Crystal & Space group & Case & Method & Solution energy of K on the Y site [eV] & Enthalpy of solution of K substituting for Y at the solubility limit [eV] & ΔV per K-for-Y substitution [Å³] & E_b(K_Y–vacancy) [eV] \\
\hline
hexagonal YGa₂ & P6/mmm & K as a dilute alloying solute & r2SCAN & 0.61 & 1.21 & 12.1 & 0.14 \\